Within LDA, a 2D slab of ordered Sn₀.₇₅Ge₀.₂₅O in I4mm (1L) is found to have an ionization energy of 5.6 eV. CsRbSnI₆ in F4̄3m was studied in PBEsol, where its bulk modulus equals 12 GPa. A thin film exposing the (001) face of BaLa₂HfO₆ (thickness ≈ 9 Å, indices referred to the ordered cell, Y substituted for the outermost La) was studied in PBE, where its ionization energy equals 4.8 eV. Within MACE-MPA-0 (machine-learned potential), the (11-20) surface of EuZn2P2 in P-3m1 (4.0 Å film) is found to have a surface energy of 0.8 J/m2. A neutral N monovacancy (V_N) (next to 4 Nb and 2 Ta) in ordered Ta₀.₂₅Nb₀.₇₅N in P6̄m2 (24-site supercell) was studied in PBE, where its density of states within about 0.4 eV of the Fermi level equals 0.262 states/eV per atom. A neutral H interstitial (Hᵢ) in gallium(III) nitride (36-site supercell) was studied in PBEsol, where its largest shift of a host atom equals 0.463 Å. N substituting for O (3-fold site) in monoclinic HfO2 in P21/c (1 in 16) was studied in PBE, where its calculated widest gap near the Fermi level equals 2.701 eV and its calculated gap between filled and empty levels equals 0.654 eV. Measurements on undoped HfO2 (monoclinic, P21/c) find a band gap of 5.8 eV. Within PBE, the (110) surface of B2 GaCo (12.2 Å thick film) is found to have a surface energy of 1.4 J/m2.